Calculated properties

formula & space group & case & functional & result \\
\hline
monoclinic MgHgS₂ & Cm & - & optB88-vdW & effective mass of electrons 0.14 mₑ \\
monoclinic HfTiSe₄ & P2/m & pressure: 2 GPa & optB88-vdW & mean density of states in a window of roughly ±0.2 eV centred on EF 0.233 states/eV per atom \\
K2CuIrH6 & P-3m1 & -0.5% biaxial strain in the (0001) plane & MACE-MPA-0+D3(BJ) (machine-learned potential) & E(ε) − E(0) 0.132 meV per atom; direction-averaged in-plane stress σip (positive for tension) -0.328 GPa \\
trigonal Rb₂NaRhBr₆ & P-3m1 & - & DFT-PBEsol & static k value 6.9 \\
orthorhombic Mg₆ZnSn & Amm2 & - & DFT (r2SCAN) & calculated density 3.203 g/cm3; nearest-neighbor distance averaged over all atoms 3.034 angstrom; average nearest-neighbor distance at the 12-coordinate Zn site 3.098 angstrom \\
Rb2LiScF6 & Fm-3m & - & DFT-PBEsol & V/N 14.3 A^3/atom \\
rhombohedral Ni₃AgAu₂In₆ & R-3 & - & PET-MAD-S 1.6 (machine-learned potential) & lowest q = 0 optical phonon frequency ν_opt (minus sign if imaginary) 56.83 1/cm \\
tetragonal BeZnPbSiAs₄ & I-4 & - & DFT-PBEsol & formation energy -0.05 eV/atom \\